Calculated properties

Formula; Symmetry; Method; Result
rhombohedral ordered Sn₁.₅Ge₁.₅Pb; R3m, no. 160; PBEsol; density of states within about 0.2 eV of the Fermi level 0.135 states/eV per atom
monoclinic Na₂H₂ClF₃; Pm, no. 6; HSE06; calculated smallest direct gap 6.228 eV